Zn3As2O6 [Pbam], neutral O vacancy, site 8i at 0.09 0.9 0.33, O-rich; r2SCAN; formation enthalpy: 4.24 eV
Ba₃NiO₄ [R3̄, No. 148], neutral vacancy on the Ni sublattice, Ni-rich; r2SCAN+U; formation enthalpy: 3.13 eV
LaAlO₃ (LAO) [I4/mcm, No. 140], neutral vacancy on the La sublattice, La-rich; r2SCAN; formation enthalpy: 13.43 eV
Ti₂Ni [Fd3̄m, No. 227], neutral vacancy on the Ni sublattice, Ni-rich; r2SCAN; formation enthalpy: 1.68 eV
CaSn(BO₃)₂ [R3̄, No. 148], neutral vacancy on the B sublattice, B-rich; r2SCAN; formation enthalpy: 10.13 eV
monoclinic CaGe₂O₅, neutral vacancy on the O sublattice, site 8f at 0.19 0.44 0.93, O-rich; r2SCAN; formation enthalpy: 3.91 eV
TaS3 [C2/m], neutral Ta vacancy, site 4i at 0.15 0 0.45, Ta-rich; r2SCAN+rVV10; formation enthalpy: 5.12 eV
BaRuO4 [P21/c], neutral O vacancy, site 4e at 0.4 0.23 0.13, O-rich; r2SCAN; formation enthalpy: 2.16 eV
BaZn₂Sb₂ [Pnma, No. 62], neutral vacancy on the Zn sublattice, site 4c at 0.1 0.25 0.45, Zn-rich; r2SCAN+rVV10; formation enthalpy: 0.44 eV
InAl3Sb4 [P-43m], neutral In vacancy, In-rich; r2SCAN+rVV10; formation enthalpy: 3.02 eV
ordered InSb₀.₂₅As₀.₇₅ [P4̄3m, No. 215], neutral vacancy on the Sb sublattice, Sb-rich; r2SCAN+rVV10; formation enthalpy: 2.52 eV
orthorhombic LaTiO3 [Pnma], neutral La vacancy, La-rich; r2SCAN+U; formation enthalpy: 3.84 eV
SrPtIn [Pnma, No. 62], neutral vacancy on the Sr sublattice, Sr-rich; r2SCAN; formation enthalpy: 2.74 eV
Ni2VGa [Fm-3m], neutral Ni vacancy, Ni-rich; r2SCAN; formation enthalpy: 0.68 eV
CaPtAl [Pnma, No. 62], neutral vacancy on the Ca sublattice, Ca-rich; r2SCAN; formation enthalpy: 2.65 eV
TiCoSi [Pnma, No. 62], neutral vacancy on the Ti sublattice, Ti-rich; r2SCAN; formation enthalpy: 3.82 eV
Heusler Cu₂TiAl, neutral vacancy on the Cu sublattice, Cu-rich; r2SCAN; formation enthalpy: 0.88 eV
Ta2Te3 [C2/m], neutral Ta vacancy, site 4i at 0.27 0 0.61, Ta-rich; r2SCAN+rVV10; formation enthalpy: 2.18 eV
ordered In₀.₂₅Ga₁.₇₅O₃ [P1̄, No. 2], neutral vacancy on the In sublattice, In-rich; r2SCAN; formation enthalpy: 9.26 eV
Mg₂Rh₅AlB₂ [P4/mbm, No. 127], neutral vacancy on the Rh sublattice, site 8j at 0.07 0.21 0.5, Rh-rich; r2SCAN; formation enthalpy: 2.56 eV
brucite Mg(OH)2 [P-3m1], neutral H vacancy, H-rich; r2SCAN+rVV10; formation enthalpy: 2.95 eV
Bi₂Cr₃O₈ [P6₃mc, No. 186], neutral vacancy on the Cr sublattice, Cr-rich; r2SCAN+U; formation enthalpy: 6.65 eV
BaZnPF [P4/nmm, No. 129], neutral vacancy on the Ba sublattice, Ba-rich; r2SCAN; formation enthalpy: 5.70 eV
Ca₅Si₂N₆ [C2/m, No. 12], neutral vacancy on the Ca sublattice, site 4h at 0 0.24 0.5, Ca-rich; r2SCAN; formation enthalpy: 5.07 eV
HfPtSi [Pnma, No. 62], neutral vacancy on the Hf sublattice, Hf-rich; r2SCAN; formation enthalpy: 3.62 eV
Ca4IrO6 [R-3c], neutral Ca vacancy, site 6a at 0 0 0.25, Ca-rich; r2SCAN; formation enthalpy: 5.22 eV
Ti₄C₃N [Pm3̄m, No. 221], neutral vacancy on the N sublattice, N-rich; r2SCAN; formation enthalpy: 3.03 eV
ordered Ga₀.₂₅Al₀.₇₅N [Cm, No. 8], neutral vacancy on the Al sublattice, site 2a at 0.75 0 0.08, Al-rich; r2SCAN; formation enthalpy: 9.48 eV
Rh₃In₂S₂ shandite, neutral vacancy on the Rh sublattice, Rh-rich; r2SCAN; formation enthalpy: 1.70 eV
B20 PtAl [P2₁3, No. 198], neutral vacancy on the Pt sublattice, Pt-rich; r2SCAN; formation enthalpy: 2.14 eV
AgRuF7 [P21/c], neutral Ag vacancy, Ag-rich; r2SCAN+rVV10; formation enthalpy: 3.95 eV
GaAs (gallium(III) arsenide), neutral vacancy on the As sublattice, As-rich; r2SCAN; formation enthalpy: 3.91 eV